Simulation summary

formula	symmetry	method	remark	excess enthalpy over a mechanical mixture of C2 Li2TaNbO6 and C2 Na2TaNbO6 [meV atom⁻¹]
NaLiTaNbO6	C2, No. 5	MACE-MPA-0 (machine-learned potential)	doubtful: the cell and its end members may not have kept one structure	-2.690